{"formula": "Ta(NH2)(HF)F4* → Ta(NH2)F4* + HF* on the N-terminated ε-TaN(10-11) surface", "xc": "rev-vdW-DF2", "remark": "this method missed its lab check; the barrier may be far too high, as the path may not begin at the reactant's lowest pose; no saddle, as the path falls straight to the products; a reactant or product has no intact minimum", "energy of the highest point on the proposed path relative to the adsorbed reactant [eV]": 0.93}
{"formula": "low-cristobalite SiO2(101) with 4.9 single silanol groups per square nanometre", "case": "reaction O-H* + AlMe2Cl → O-AlMeCl* + CH4 (first ligand exchange), in-plane supercell area 1.63 nm²", "xc": "transition-state theory on RPBE//r2SCAN+rVV10", "remark": "r2SCAN+rVV10 missed its lab check on barriers", "log10 of the reaction rate per free site in s⁻¹ from the gas at 1 Torr and 400 °C": 0.0, "common logarithm of the rate constant in s⁻¹ for the adsorbed reactant to cross the barrier at 100 °C": 7.3, "common logarithm of the rate constant in s⁻¹ for the adsorbed reactant to cross the barrier at 200 °C": 8.6, "common logarithm of the rate constant in s⁻¹ for the adsorbed reactant to cross the barrier at 300 °C": 9.4, "common logarithm of the rate constant in s⁻¹ for the adsorbed reactant to cross the barrier at 400 °C": 10.0}
{"formula": "clean α-Al2O3(0001) surface", "case": "ordered monolayer of the phosphonic acid C11H25O4P (R-PO(OH)2 → RPO3H* + H*, R = 11-hydroxyundecyl, H* on a surface anion), 3.41 molecules/nm², 2 per cell", "xc": "r2SCAN+rVV10 on rev-vdW-DF2 geometries", "remark": "not checked against measurements; protons moved, so the layer isn't quite the equation's product; includes a rearrangement of the surface", "reaction energy per molecule relative to the uncoated surface and gas-phase molecules (negative = favorable) [eV]": -4.65}
{"formula": "gas-phase dissociative electron attachment e⁻ + GeMe2(OH)2 → GeMe(OH)2 + CH3⁻", "xc": "ωB97M-V//ωB97X-D3(BJ)", "remark": "not checked against measurements", "thermochemical threshold Eth(0 K) [eV]": 3.36}
{"formula": "amorphous In-Ga-Zn oxide (In:Ga:Zn = 2:2:1)", "case": "In atom (bonded to 5 O; 3.20 Å from the defect) at interstitial H (charge -1; as a hydroxyl; nearest metals Ga at 2.4 Å, In at 2.6 Å, In at 2.7 Å, In at 3.2 Å and In at 3.2 Å)", "xc": "LAK on r2SCAN geometries", "remark": "such values missed their lab check, which had only other elements; a learned potential made the glass; metals trap two of the electrons, and in HSE06 such forms are almost never as stable as charge +1; includes a lasting rearrangement of the glass", "nuclear quadrupole interaction constant C_Q(¹¹⁵In) [MHz]": 294}
{"formula": "gas-phase ligand-exchange reaction MoOCl3 + AlI3 → MoOCl2I + AlClI2", "xc": "CCSD(T)//ωB97X-D3(BJ)", "remark": "not checked against measurements", "ΔrH(298 K) [kJ/mol]": -25.8}
{"formula": "isolated system of one neutral carbon atom and one neutral vanadium atom", "case": "lowest-energy spin-unrestricted solution found", "xc": "scalar-relativistic r2SCAN", "total spin squared ⟨S²⟩ at an interatomic distance of 0.8 Å": 3.76, "total spin squared ⟨S²⟩ at an interatomic distance of 0.9 Å": 3.76, "total spin squared ⟨S²⟩ at an interatomic distance of 1 Å": 0.94, "total spin squared ⟨S²⟩ at an interatomic distance of 1.1 Å": 0.86, "total spin squared ⟨S²⟩ at an interatomic distance of 1.2 Å": 0.87, "total spin squared ⟨S²⟩ at an interatomic distance of 1.3 Å": 0.92}
{"formula": "SiH4* + Br* → SiH3* + HBr* over Mo(110) at an Br precoverage of 6.2 per nm²", "case": "slab cell with a surface area of 1.12 nm²", "xc": "optB88-vdW//rev-vdW-DF2", "remark": "the same calculation in rev-vdW-DF2 missed its lab check on clean surfaces' barriers; an adsorbed state may be short-lived; the barrier may be too high, as the path starts above the reactants' lowest state; only an estimate, as no saddle converged; further bonds break past the saddle", "Ea,rev (from separately adsorbed products) [eV]": 0.94}
{"formula": "an O vacancy near the interface of amorphous HfO2 on monolayer MoS2", "case": "1.1 Å into the amorphous HfO2 from interface 1, total charge 0, reaction: the O vacancy + H2 → 2 H on its cations", "xc": "r2SCAN+rVV10", "remark": "one path at one site in one model; the path may cross electronic states; only H's modes are counted, with one too many at the saddle; not checked against measurements", "ZPE correction to Ea,fwd with ordinary hydrogen (protium) [eV]": -0.049, "change in forward barrier height due to zero-point energy, deuterated [eV]": -0.035, "ZPE correction to the reverse activation energy (H) [eV]": 0.009, "zero-point energy correction to the reverse barrier for deuterium [eV]": 0.006, "zero-point energy contribution to ΔE of reaction, with hydrogen [eV]": -0.058, "change in reaction energy due to zero-point energy, deuterated [eV]": -0.041}
{"formula": "SrCu2Ga", "sg": "R-3m", "xc": "TASK", "remark": "not checked against measurements", "SF, summed over both spins [Å⁻²]": 24.0, "average Fermi velocity [×10⁵ m/s]": 9.40, "Fermi-level DOS per atom [states/(eV atom)]": 0.416}
{"formula": "gas-phase ligand-exchange reaction MoF6 + BH3 → MoHF5 + BH2F", "xc": "transition-state theory with Eckart tunneling on ωB97M-V//ωB97X-D3(BJ)", "remark": "not checked against measurements", "log10 P_rxn (per collision, T = 100 °C, high-pressure limit)": -6.8, "log10 P_rxn (per collision, T = 200 °C, high-pressure limit)": -6.1, "log10 P_rxn (per collision, T = 300 °C, high-pressure limit)": -5.6, "log10 P_rxn (per collision, T = 400 °C, high-pressure limit)": -5.2}
{"formula": "wurtzite GaN in which Be replaces 18.8% of the cations and 6.25% of the N sites are left vacant for charge compensation", "case": "zero stress, one Ga39Be9N45 special quasirandom structure (SQS)", "xc": "r2SCAN+rVV10", "remark": "this method missed its lab check", "ion-clamped dielectric constant perpendicular to c": 5.27, "ion-clamped dielectric constant parallel to c": 5.40}
{"formula": "dissociative electron attachment to gas-phase AlCl3(CO) producing AlCl3⁻ and CO", "xc": "CCSD(T)//ωB97X-D3(BJ)", "remark": "not checked against measurements", "thermochemical threshold Eth(0 K) [eV]": -0.86}
{"formula": "Cu3Au", "sg": "Pm-3m", "case": "shear displacement of 1/2[1-10] across the (111) slip plane, interplanar spacing at the slip plane 2.12 Å, 2% biaxial tensile strain in the slip plane", "xc": "PBEsol on r2SCAN geometries", "remark": "not checked against measurements", "unstable stacking energy, atoms relaxed only perpendicular to the fault plane [mJ/m²]": 614, "γ-surface energy at the full slip vector, atoms relaxed only perpendicular to the slip plane [mJ/m²]": 153}
{"formula": "Si dangling bond (backed by two O and one Si) with added H near the interface of SiO2 on Si0.75Ge0.25(110) strained to Si", "case": "within non-crystalline SiO2, 1.4 Å from interface no. 1", "xc": "DFT (r2SCAN)", "remark": "one site in one model; a lower structure may be missing; the same calculation in HSE06 missed its lab check", "binding energy (positive if bound) relative to interstitial H 9.5 Å into the Si0.75Ge0.25 (Fermi level at the VBM of Si0.75Ge0.25) [eV]": 2.70, "binding energy (positive if bound) relative to interstitial H 9.5 Å into the Si0.75Ge0.25 (Fermi level at mid-gap of Si0.75Ge0.25) [eV]": 3.03, "binding energy (positive if bound) relative to interstitial H 9.5 Å into the Si0.75Ge0.25 (Fermi level at the CBM of Si0.75Ge0.25) [eV]": 2.76}
{"formula": "aqueous conversion of [CoCl4(OH)]²⁻ (trigonal bipyramidal, quintet) to [CoCl4(OH)(H2O)]²⁻ (octahedral, quintet)", "case": "water in the balanced reaction taken as liquid", "xc": "ωB97M-V/SMD//B3LYP-D4 with no outer waters", "remark": "not checked against measurements", "Gibbs energy change under standard-state conditions at 25 °C [kJ/mol]": 21.6}